First-principles data

Si2N2O on Si(001), Si atom (bonded to 1 N at 1.76 Å and 3 Si at 2.30 to 2.35 Å; 1.1 Å into the Si from the interface) in a stack by HSE06 ΔSCF (remark: atoms' shifts narrowly missed their lab check; one small model of the interface; the frozen core made Si's shifts 12% too large in test molecules) -> Si 2p chemical shift from the average binding energy in the bulk-like region of the elemental Si 0.38 eV
Al₂O₃ on InGaZnO₄ (both amorphous), Ga atom (bonded to 3 O at 1.83 to 1.98 Å and 1 N at 1.89 Å; bonded to the added N; 3.9 Å into the amorphous InGaZnO4 from the interface) at an O vacancy with added N (charge -1; 2.5 Å into the amorphous InGaZnO4 from the interface) in a stack by r²SCAN ΔSCF on HSE06 geometries (remark: atoms' shifts narrowly missed their lab check; one small model of the interface; includes a wider rearrangement of the stack) -> Ga 2p CLS vs. mean BE inside defect-free a-InGaZnO₄ -0.51 eV
bare TiN(100), reaction [C4H7O]* + Mo(NtBu)2(NMe2)2 → NMe2* + [C4H7O]Mo(NtBu)2(NMe2)* (Mo(NtBu)2(NMe2)2 = bis(tert-butylimido)bis(dimethylamido)molybdenum) at a full inhibitor layer of butanal (bound by butanal → C4H7O* + ½ H2; 5.6 per nm²), 1.78 nm² cell, gas at 10 Pa by transition-state theory on rev-vdW-DF2//r²SCAN+rVV10 (remark: not checked against measurements; from a constrained structure, not a true saddle; its electronic state is in doubt; the final products' energy is unknown; with estimated vibrations) -> log10 of the net turnover frequency in s⁻¹ at 150 °C, neglecting competing reactions -75.1, log10 of the net turnover frequency in s⁻¹ at 250 °C, neglecting competing reactions -62.1, log10 of the net turnover frequency in s⁻¹ at 350 °C, neglecting competing reactions -53.3
wurtzite AlN with Mg on 16.7% of the cation sites and Ti on 16.7% of the cation sites, (0001) film at 0% biaxial strain, one quasi-random Al32Mg8Ti8N48 cell by PBEsol (remark: not checked against measurements) -> √(C33^D/ρ) 9.04 km s⁻¹
Y_Hf + V_O complex at the (100)-plane 180° domain wall in Pca2₁ orthorhombic HfO₂, with the tetragonal pattern reversed and the polar layers in register, charge +1, defect at (0, 0, 0) and (0.25, -0.25, 0.25) of the non-polar parent's cell, 3-fold O site, one defect per 51 Å² of wall by r²SCAN+rVV10 (remark: not checked against measurements; the defect changes its form as the wall passes; a layer can be half reversed, so the wall's places are only nominal; the wall slides freely from some places; the wall is held partway through a step, so it depends on the defects' spacing; uncorrected for its images' field, which can attract the wall) -> defect–domain-wall binding energy (positive = attractive) 1.364 eV
thermal atomic layer deposition of Mo on Mo(110) using MoOCl₃, HI and H₂, pulsed in that order, doses: 10 Pa for 2 s then 100 Pa for 10 s then 100 Pa for 10 s, with 5 s purges by a mean-field microkinetic model on rev-vdW-DF2 (worse than guessing on published processes) (remark: this model missed its lab check; saturation is unsure, as dense layers rebuild the surface; rests on which adsorbates are assumed to crowd each other; by-products leave only because the model's crowding weakens their binding; the window has gaps; near this end, growth that counts as self-limited may still rise with the dose) -> maximum ALD window temperature in a 50–400 °C scan 400 °C
Os4Al13 [C2/m], r2SCAN structure, axes b < c < a by r2SCAN -> Fermi velocity averaged over the Fermi surface 4.97 ×10⁵ m/s
gaseous ZrCl(NMe2), name: chloro(dimethylamido)zirconium by ωB97M-V without VV10//ωB97X-D3(BJ) (remark: a ground state's spin is unsure) -> permanent electric dipole moment 3.92 D
tantalum (Ta) [Im3̄m, #229], fully relaxed (110)[11̄0] shear deformation by PBEsol (remark: not checked against measurements; the functionals may not fail in the same way) -> engineering shear strain γm corresponding to the stress maximum 30.3 %
intermediate in the aqueous oxidation of the Si-Ge bond of SiH2(OH)-Ge(GeH3)3 (a cluster model of SiGe) by HO2⁻, 3 further explicit waters, etchant at 1 mol/L, multistep oxidation; at this point: adduct by ωB97M-V/SMD//B3LYP-D4 -> Wiberg bond index (WBI) for the Si-Ge bond to the departing group 0.61, IAO net charge q(Si) of the central atom 1.12 e, net atomic charge of the leaving Ge from IAO population analysis -0.27 e
aqueous [Sb(NH₂OH)(OH)₃] complex, seesaw, singlet, ligand bound by 1 amine N, protonated at O on N; ligand, in any protonation state: hydroxylamine by ωB97M-V/SMD//B3LYP-D4 with no outer waters -> Wiberg bond index between Sb and the amine N of the ligand 0.23, min. Sb–O(hydroxo) Wiberg bond order (WBO) 0.62, largest Sb–hydroxide Wiberg bond order 0.69
amorphous InGaZnO4, O atom (bonded to 2 In, 1 Ga and 1 Zn; 2.92 Å from the defect) at interstitial H (charge -1; as H on metal; nearest metals Zn at 1.6 Å, Zn at 1.7 Å, In at 3.2 Å, In at 3.2 Å and Ga at 3.3 Å) by HSE06 on r²SCAN geometries (remark: such values missed their lab check; a learned potential made the glass; usually not the lowest form at this charge) -> C_Q(¹⁷O) -3.15 MHz
a-SiO₂ terminated by OH at an areal density of 4.1 nm⁻², band of the bend of OH bonded to Si (mixed with the Si-O stretch of OH bonded to Si; motion of the slab's own bonds; the lower in wavenumber of 2 such; one mode per cell) at the reacting site before the step O-H* + O-SiH3* → (O)2SiH2* + H2 (earlier: SiH3(NiPr2) binds at O-H and loses NiPr2 as HNiPr2), computational cell 1.5 nm² in area by rev-vdW-DF2 (remark: not checked against measurements; one small patch, and a learned potential made the glass) -> IR band intensity per simulation cell (electric field along the surface normal) 8.4 km/mol
initially clean W(110) with 4.7 Cl atoms added per nm², recoil ejection of WCl from the surface, kick along the outward normal to the group WCl as a whole with ligands that it shared with its neighbours, which has 10 W-W, 1 W-Cl and 2 Cl-W bonds to the surface and whose W lies 1.83 Å below the highest atom, 0.85 nm² cell at 0 K by r²SCAN molecular dynamics (remark: this method missed its lab check on differences between elements' cohesive energies; it probably has to squeeze past another atom; the threshold for a recoil of one of its atoms alone could be quite different) -> threshold energy for recoil ejection 13.1 eV, recoil threshold energy normalised by the frozen-atom removal energy 1.27
the reaction HCOOH* → HCO* + OH* on Cu(111) by harmonic transition-state theory on RPBE//rev-vdW-DF2 -> log10(k_rev/s⁻¹) at 300 °C, per site at unit coverages 8.3, common logarithm of the reaction probability per molecule striking the surface from the gas at 300 °C -19.7
H-terminated Si(100)-(2×1), one H per surface dimer atom, tricarbonyl(cycloheptatriene)molybdenum adsorbed, 1.18 nm² of surface per supercell by rev-vdW-DF2//r²SCAN+rVV10 (remark: not checked against measurements) -> molecular adsorption energy, E(surface + molecule) − E(surface) − E(molecule) -0.52 eV